Computed values

Ce6 O12 Sr1 (space group #148) / DFT-r2SCAN / formation energy from the elements: -3.6 eV per atom
Mg20Zn7Mn8O35 (space group R-3) / DFT-r2SCAN / formation energy from the elements: -2.4 eV per atom
As3 N1 Th1 (space group #11) / r2SCAN+rVV10 / rigidity modulus: 36 GPa / elastic modulus: 91 GPa
As1 Hg2 K12 Te5 (space group #166) / r2SCAN+rVV10 / atomic volume: 42 Å^3/atom
Ni1 S8 W4 (space group #160) / DFT-r2SCAN / theoretical density: 7.73 g cm⁻³ / energy relative to competing phases: 59 meV per atom / cohesive energy Ec: 5.41 eV per atom
Ga1 Te2 Tl1 (space group #5) / DFT-r2SCAN / formation energy from the elements: -0.4 eV per atom
Nb12 Sb7 Te21 (space group #160) / r2SCAN+rVV10 / formation energy from the elements: -0.5 eV per atom
Nb4Al (space group Fmmm), (111) surface / DFT-r2SCAN / workfunction: 3.8 eV
Cu1 Mo1 O4 (space group #11) / DFT-HSE06 / calculated Eg (direct): 3.75 eV / calculated electronic band gap Eg with SOC included: 3.70 eV
Al2 Ga2 Mg1 O7 (space group #11), (100) surface / DFT-r2SCAN / surface energy γ: 1.3 J/m^2
Hg2CdZnS4 (space group P2221) / DFT-r2SCAN / rigidity modulus: 19 GPa / elastic modulus: 52 GPa
scheelite-type ScPO4 / DFT-r2SCAN / formation energy from the elements: -3.1 eV per atom